Computed values

Crystal	Symmetry	Case	Method	Remark	Isotropic ¹⁷⁷Hf hyperfine coupling a [MHz]	Axial ¹⁷⁷Hf hyperfine coupling b (A∥ = a + 2b) [MHz]
HfO2	Pca21	F on O's site next to La on Hf's site, charge -1, spin 1/2, on the O site with 3 Hf at a mean 2.10 Å, about C1 symmetry, nucleus: Hf with 7 O at 2.06 to 2.22 Å, 3.36 Å from the atom with the most spin	HSE06	hardly checked against measurements for such a metal; this charge is never the stable one; the electron may be partly the host's own; the orbital term is left out, and may be large; the isotropic part lacks core polarization	29.2	-0.89